Simulation summary

Calculations on the ligand transfer O* + WOF4 → O-WOF3* + F*, which hands F to a top Si atom (originally bonded to 4 O) on a-SiO$_2$ carrying 1.4 free OH nm⁻² (periodic surface cell, 1.45 nm² in area) with rev-vdW-DF2//r2SCAN+rVV10 (remark: not checked against measurements; a higher saddle may lie on the way; one patch of a glass that a learned potential made; the site is in a strained three-membered ring; the surface is metastable, as it has a lower form) yield a barrier height measured from the adsorbed state of 0.81 eV, a transition state energy with respect to the separated reactants of 0.03 eV, a barrier height for the reverse reaction of 1.77 eV and a largest cumulative energy rise between any state and a later one on the reaction pathway of 0.81 eV.